Sr2Ge (Fm-3m) | DFT-HSE06 | calculated VBM–CBM gap 0.76 eV
NbV2B6 (P6/mmm) | DFT-r2SCAN | density of states at the Fermi level 0.41 per eV per atom
LaGaC (C2/m) | DFT-r2SCAN | Im ε_inter at ħω = 3 eV 7.6 | Im ε_inter at ħω = 5 eV 6.6
LaNiAu (C2/m, #12) | DFT-r2SCAN | ρ × λ (worst axis) 19.9 ×10⁻¹⁶ Ω m²
SrCu2OSe (Cmcm) | DFT-r2SCAN | real part of the dielectric function at 633 nm 10 | Im(ε) at 633 nm 3.9
Tl3AsPo3 (R3m, #160) | r2SCAN+rVV10 | enthalpy of formation -0.12 eV per atom
Na2Bi5AuO11 (P4/mbm, #127) | r2SCAN shifted to the HSE06 gap | calculated absorption threshold measured from the band-gap energy 1.27 eV | optical absorption edge at 10 μm⁻¹ (direct transitions only) 3.67 eV | direct-transition absorption coefficient α(589 nm) 0.00 per μm | ideal solar conversion efficiency of a 0.5 micron thick PV cell without phonon-assisted absorption 2.8 %
Pd15Sn4Bi (P4/mmm) | DFT-r2SCAN | Im ε_inter at ħω = 0.5 eV 34 | Im ε_inter at ħω = 0.75 eV 40 | Im ε_inter at ħω = 1 eV 46 | Im ε_inter at ħω = 1.25 eV 59 | Im ε_inter at ħω = 1.5 eV 49 | Im ε_inter at ħω = 2 eV 33